Computed values

aqueous-phase oxidation of the germanium–silicon bond in Ge(SiH3)3-SiH3 (a model cluster for SiGe) using H2O2 as the oxidant along with NH3, 3 extra explicit H2O, preassociated etchant at 1 mol/L, multistep oxidation
functional: LC-ωPBE-D3(BJ)/SMD//B3LYP-D4
remark: this method missed its lab check; the change with temperature is unreliable; ωB97M-V's barriers for Ge and SiGe are far above those from measured etch rates
per-bond log10 TST rate (rate in s⁻¹) for 1 M preassociated etchant at T = 80 °C: -3.8

amorphous In-Zn oxide (In:Zn = 5:1), O atom (bonded to 4 In at 2.18 to 2.29 Å), defect-free, quenched sample 5
functional: r2SCAN with semicore states
remark: such values missed their lab check; a learned potential made the glass; the sign means little, as η is near 1
C_Q (e²qQ/h) of ¹⁷O: -2.09 MHz

beta-Si3N4, carbon–germanium complex (C_Si–Ge_Si), charge +1, spin 1/2, about C1 symmetry, nucleus: N with 3 Si at 1.74 to 1.75 Å, 2.79 Å from the atom with the most spin
functional: HSE06
¹⁴N isotropic hyperfine coupling constant: 6.00 MHz
¹⁴N dipolar HFCC A_dip (A∥ = A_iso + 2A_dip): 3.64 MHz
e²Qq/h (¹⁴N): -1.92 MHz
electric field gradient asymmetry parameter: 0.22
N↑ − N↓ in the atom's Voronoi cell: 0.062 electrons
s contribution to the site's PAW-sphere spin magnetisation: 0.003 electrons

diamond cubic Si (No. 227), indium–sulfur complex (In_Si–S_Si), charge 0, spin 1/2, about C3v symmetry, nucleus: S with 3 Si at 2.38 to 2.39 Å and 1 In at 2.69 Å, part of the defect, 2.38 Å from the atom with the most spin
functional: r2SCAN on HSE06 geometries
remark: probably depends on the cell's size
³³S nuclear quadrupole coupling constant: 16.0 MHz
N↑ − N↓ in the atom's Voronoi cell: 0.039 electrons